When the reaction Mo(NtBu)2(NMe2)2 → Mo(NtBu)2(NMe2)* + NMe2* (Mo(NtBu)2(NMe2)2 = bis(tert-butylimido)bis(dimethylamido)molybdenum) at a full inhibitor layer of butylphosphonic acid (bound by BuPO3H2 → PC4H10O3* + ½ H2; 5.4 per nm²), less one molecule per cell, on bare W(110) (1.48 nm² cell, gas at 10 Pa) is calculated with transition-state theory on rev-vdW-DF2//r²SCAN+rVV10 (remark: not checked against measurements; from a constrained structure, not a true saddle; its electronic state is in doubt; the inhibitors move aside, over an unknown barrier; the reference layer relaxed to a lower form; with estimated vibrations), the log10 of the rate constant of the reaction from the adsorbed state in s⁻¹ (250 °C) is -84.1.
We ran transition-state theory on optB88-vdW//r²SCAN+rVV10 on the reaction [C2H3O2]* + Ru(EtCp)(NC4H4) → EtCp* + [C2H3O2]Ru(NC4H4) (Ru(EtCp)(NC4H4) = (ethylcyclopentadienyl)(pyrrolyl)ruthenium) at a full inhibitor layer of acetic acid (bound by AcOH + NH2* → C2H3O2* + NH3; 4.3 per nm²), less one molecule per cell, on amorphous Si3N4, surface groups: 4.3 NH2/nm² + 4.3 NH/nm² (1.16 nm² surface unit cell, gas-phase pressure of 10 Pa) (remark: not checked against measurements; from a constrained structure, not a true saddle; its edge-sharing tetrahedra may be unusually reactive; one patch of a glass that a learned potential made; the slab has a lower form; with estimated vibrations) and found that its log10 of the rate constant of the reaction from the adsorbed state in s⁻¹ (250 °C) is -36.7.